Calculated properties

* rhombohedral MgN2Nb (#166): DFT (r2SCAN) shear modulus of elasticity 156 GPa, Young's modulus of elasticity 380 GPa
* trigonal AuGa3Mg2 (#156): DFT (r2SCAN) shear modulus of elasticity 16 GPa, Young's modulus of elasticity 45 GPa
* hexagonal Au3In3Pd2 (#189): r2SCAN+rVV10 shear modulus of elasticity 40 GPa, Young's modulus of elasticity 108 GPa
* layered perovskite Sr2MoO4 (I4/mmm): DFT (r2SCAN) shear modulus of elasticity 76 GPa, Young's modulus of elasticity 193 GPa
* cubic RuSeTe (#198): DFT (r2SCAN) shear modulus of elasticity 90 GPa, Young's modulus of elasticity 221 GPa
* LuNi4P2 (P42/mnm): DFT (r2SCAN) shear modulus of elasticity 84 GPa, Young's modulus of elasticity 220 GPa
* tetragonal Ba3CoO5 (#130): DFT (r2SCAN) shear modulus of elasticity 38 GPa, Young's modulus of elasticity 95 GPa
* rhombohedral CrHo3O6 (#148): DFT (r2SCAN) shear modulus of elasticity 69 GPa, Young's modulus of elasticity 183 GPa
* trigonal sodium hexahydroxogermanate (#147): r2SCAN+rVV10 shear modulus of elasticity 23 GPa, Young's modulus of elasticity 57 GPa
* orthorhombic dicobalt silicide: DFT (r2SCAN) shear modulus of elasticity 117 GPa, Young's modulus of elasticity 302 GPa; vs experiment: Young's modulus 150 GPa
* tetragonal AgHg2InTe4 (#121): r2SCAN+rVV10 shear modulus of elasticity 13 GPa, Young's modulus of elasticity 36 GPa
* hexagonal AlB8Nb3 (#191): DFT (r2SCAN) shear modulus of elasticity 168.2 GPa, Young's modulus of elasticity 414 GPa
* monoclinic O8SnTi3 (#3): DFT (r2SCAN) shear modulus of elasticity 106 GPa, Young's modulus of elasticity 266 GPa
* rhombohedral Al2CS (#166): DFT (r2SCAN) shear modulus of elasticity 27 GPa, Young's modulus of elasticity 67 GPa
* rhombohedral BiBrSbSe (#166): r2SCAN+rVV10 shear modulus of elasticity 13 GPa, Young's modulus of elasticity 34 GPa
* Hf4BN3 (R-3m): DFT (r2SCAN) shear modulus of elasticity 163 GPa, Young's modulus of elasticity 401 GPa
* monoclinic BGa7N8 (#8): DFT (r2SCAN) shear modulus of elasticity 123 GPa, Young's modulus of elasticity 309 GPa
* LiSrCd4 (P-6m2): DFT (r2SCAN) shear modulus of elasticity 21 GPa, Young's modulus of elasticity 54 GPa
* cubic BeSe4Zn3 (#215): DFT (r2SCAN) shear modulus of elasticity 35 GPa, Young's modulus of elasticity 89 GPa
* 3R-silver aluminate: DFT (r2SCAN) shear modulus of elasticity 63 GPa, Young's modulus of elasticity 169 GPa
* monoclinic MnO6Ti2 (#12): r2SCAN+U shear modulus of elasticity 113 GPa, Young's modulus of elasticity 290 GPa
* Bi3InTa4O16 (P2): DFT (r2SCAN) shear modulus of elasticity 45 GPa, Young's modulus of elasticity 117 GPa
* AgVTeO6 (P-31c): r2SCAN+U shear modulus of elasticity 28 GPa, Young's modulus of elasticity 75 GPa
* hexagonal OSn3Ti5 (#193): DFT-PBEsol shear modulus of elasticity 75 GPa, Young's modulus of elasticity 188 GPa
* BiCuPdS3 (P212121): DFT (r2SCAN) shear modulus of elasticity 23 GPa, Young's modulus of elasticity 61 GPa
* tetragonal Na2O4RbTa (#121): DFT (r2SCAN) shear modulus of elasticity 20 GPa, Young's modulus of elasticity 52 GPa
* monoclinic Cu2MgSSe3Si (#8): DFT (r2SCAN) shear modulus of elasticity 28 GPa, Young's modulus of elasticity 73 GPa
* monoclinic Al2Fe8Ge (#12): DFT (r2SCAN) shear modulus of elasticity 52 GPa, Young's modulus of elasticity 140 GPa
* tetragonal B2Nb3 (#127): DFT (r2SCAN) shear modulus of elasticity 178 GPa, Young's modulus of elasticity 429 GPa
* tetragonal NNdNiSi (#129): DFT-PBEsol shear modulus of elasticity 78 GPa, Young's modulus of elasticity 201 GPa
* monoclinic ordered AgGaTe1.5S0.5 (#5): r2SCAN+rVV10 shear modulus of elasticity 17 GPa, Young's modulus of elasticity 46 GPa
* orthorhombic Bi2Ca3O (#63): r2SCAN+rVV10 shear modulus of elasticity 26 GPa, Young's modulus of elasticity 66 GPa